Calculated properties

Calculations on the (110) surface plane of monoclinic Nb<sub>6</sub>C<sub>5</sub> (film 4.5 angstroms in thickness) with DFT-PBEsol yield a density of states within about 0.2 eV of the Fermi level of 0.731 states/eV per atom.
Calculations on D022-TiGa3 (space group I4/mmm) with SCAN yield a density of states within about 0.2 eV of the Fermi level of 0.341 states/eV per atom and a mean Fermi velocity of 5.954 10⁵ m/s.
With DFT-PBEsol, we obtain for the (11-20) surface plane of hexagonal CoFe (space group No. 187) (film 6.1 angstroms in thickness) a density of states within about 0.2 eV of the Fermi level of 1.099 states/eV per atom and a spin polarisation near the Fermi level of -63.73 %.
Calculations on the (010) surface plane of orthorhombic IrCu<sub>2</sub>Al<sub>3</sub> (space group No. 65) (film 12.5 angstroms in thickness) with DFT (r2SCAN) yield a density of states within about 0.2 eV of the Fermi level of 0.272 states/eV per atom.
With DFT (LDA), we obtain for a sheet of GeIn2Te4 (space group R-3m) (2 layers) a density of states within about 0.2 eV of the Fermi level of 0.270 states/eV per atom.
Calculations on the (0001) surface plane of hexagonal close-packed metallic lithium (film 5.0 angstroms in thickness) with DFT (r2SCAN) yield a density of states within about 0.2 eV of the Fermi level of 0.492 states/eV per atom.
Calculations on trigonal SnSTe (space group No. 156) with r²SCAN+D3(BJ) yield a density of states within about 0.2 eV of the Fermi level of 0.251 states/eV per atom.
Calculations on Zr3NbC4 (space group R-3m) with DFT (LDA) yield a density of states within about 0.2 eV of the Fermi level of 0.275 states/eV per atom.